Simulation summary

Within r²SCAN+rVV10 shifted to the HSE06 gap, Li2TlAlSe4 (space group No. 82) is found to have a refractive index at long wavelengths of 2.45, an electronic permittivity of 5.98, a refractive index at 589 nm of 2.74, a birefringence at long wavelengths of 0.013, a birefringence at 589 nm of 0.024 and an onset of direct absorption at 1 per μm of 2.45 eV.
Within r²SCAN+rVV10 shifted to the HSE06 gap, CsNaThBr6 (space group P-31c) is found to have a refractive index at long wavelengths of 1.68, an electronic permittivity of 2.82, a refractive index at 589 nm of 1.71, a birefringence at long wavelengths of 0.001, a birefringence at 589 nm of 0.001 and a Abbe number of 34.
Within r²SCAN shifted to the HSE06 gap, SrGaH4I (space group No. 12) is found to have a refractive index at long wavelengths of 1.90, an electronic permittivity of 3.60, a refractive index at 589 nm of 1.95, a birefringence at long wavelengths of 0.012, a birefringence at 589 nm of 0.010 and a Abbe number of 24.
La(CO3)F (space group P-62m) was studied in r²SCAN shifted to the HSE06 gap, where its refractive index at long wavelengths equals 1.70, its electronic permittivity equals 2.88, its refractive index at 589 nm equals 1.71, its birefringence at long wavelengths equals 0.083, its birefringence at 589 nm equals 0.087 and its Abbe number equals 69.
Within r²SCAN+rVV10 shifted to the HSE06 gap, K2Zr7Cl18 (space group No. 2) is found to have a refractive index at long wavelengths of 2.63, an electronic permittivity of 6.91, a refractive index at 589 nm of 2.16, a birefringence at long wavelengths of 0.369, a birefringence at 589 nm of 0.169 and an onset of direct absorption at 1 per μm of 1.12 eV.
MgMn2Ge4O12 (space group C2) was studied in r²SCAN+U shifted to the HSE06 gap, where its refractive index at long wavelengths equals 1.85, its electronic permittivity equals 3.41, its refractive index at 589 nm equals 1.89, its birefringence at long wavelengths equals 0.139, its birefringence at 589 nm equals 0.163 and its Abbe number equals 21.
Within r²SCAN shifted to the HSE06 gap, BaPbP2O7 (space group No. 62) is found to have a refractive index at long wavelengths of 1.73, an electronic permittivity of 2.98, a refractive index at 589 nm of 1.75, a birefringence at long wavelengths of 0.014, a birefringence at 589 nm of 0.014 and a Abbe number of 49.
Within r²SCAN shifted to the HSE06 gap + spin-orbit coupling, CaMg2Bi2 (space group P-3m1) is found to have a refractive index at long wavelengths of 3.47, an electronic permittivity of 12.0, a refractive index at 589 nm of 4.35, a birefringence at long wavelengths of 0.105, a birefringence at 589 nm of 0.148 and an onset of direct absorption at 1 per μm of 0.82 eV.
Within r²SCAN+rVV10 shifted to the HSE06 gap, Cs2Cd3Br8 (space group C2/m) is found to have a refractive index at long wavelengths of 1.80, an electronic permittivity of 3.23, a refractive index at 589 nm of 1.84, a birefringence at long wavelengths of 0.005, a birefringence at 589 nm of 0.006 and a Abbe number of 28.
Within r²SCAN+rVV10 shifted to the HSE06 gap, CsCaBi (space group P4/nmm) is found to have a refractive index at long wavelengths of 2.61, an electronic permittivity of 6.82, a refractive index at 589 nm of 3.31, a birefringence at long wavelengths of 0.005, a birefringence at 589 nm of 0.121 and an onset of direct absorption at 1 per μm of 1.85 eV.
Within r²SCAN+rVV10 shifted to the HSE06 gap, BaGeS3 (space group No. 14) is found to have a refractive index at long wavelengths of 2.39, an electronic permittivity of 5.71, a refractive index at 589 nm of 2.53, a birefringence at long wavelengths of 0.145, a birefringence at 589 nm of 0.186 and a Abbe number of 13.
Ba2HfS4 (space group No. 139) was studied in r²SCAN+rVV10 shifted to the HSE06 gap, where its refractive index at long wavelengths equals 2.47, its electronic permittivity equals 6.11, its refractive index at 589 nm equals 2.68, its birefringence at long wavelengths equals 0.031, its birefringence at 589 nm equals 0.038 and its onset of direct absorption at 1 per μm equals 1.91 eV.